Ru2PtAgAl6 (space group Amm2) was studied in PET-OMat-S (machine-learned potential) (remark: without LO-TO splitting), where its highest optical phonon frequency at Γ equals 394 cm^-1.

Within SevenNet-l3i5 (machine-learned potential), LuZnGe (space group P63/mmc) (remark: without LO-TO splitting) is found to have a highest optical phonon frequency at Γ of 237 cm^-1.

Cd3LaZr2 (space group P4/mmm) was studied in DFT (PBEsol) (remark: without LO-TO splitting), where its highest optical phonon frequency at Γ equals 166 cm^-1.

ordered Mg0.5Hg0.5S0.75Se0.25 (space group Cmm2) was studied in MACE-MPA-0 (machine-learned potential) (remark: without LO-TO splitting), where its highest optical phonon frequency at Γ equals 304 cm^-1.

Ta4Ti3 (space group P6/mmm) was studied in DFT (PBEsol) (remark: without LO-TO splitting), where its highest optical phonon frequency at Γ equals 346 cm^-1.

Au6In2Sn (space group C2/m) was studied in DFT (PBEsol) (remark: without LO-TO splitting), where its highest optical phonon frequency at Γ equals 147 cm^-1.

Within rVV10, C18H10Te4 (space group P-1) (3 GPa) (remark: without LO-TO splitting) is found to have a highest optical phonon frequency at Γ of 3169 cm^-1.

Within MACE-MPA-0 (machine-learned potential), TlPtF3 (space group Pm-3m) (remark: without LO-TO splitting) is found to have a highest optical phonon frequency at Γ of 428 cm^-1.

Within DFT (PBEsol), NbCo2Si (space group Fm-3m) (remark: without LO-TO splitting) is found to have a highest optical phonon frequency at Γ of 289 cm^-1.

RbLiTiF6 (space group P312) was studied in PET-MAD-S 1.6 (machine-learned potential) (remark: without LO-TO splitting), where its highest optical phonon frequency at Γ equals 601 cm^-1.

Within HISS, V2RhNi (space group P4/mmm) (remark: without LO-TO splitting) is found to have a highest optical phonon frequency at Γ of 299 cm^-1.

ordered AlP0.375Sb0.625 (space group P3m1) was studied in PET-OMAD-S (machine-learned potential) (remark: without LO-TO splitting), where its highest optical phonon frequency at Γ equals 415 cm^-1.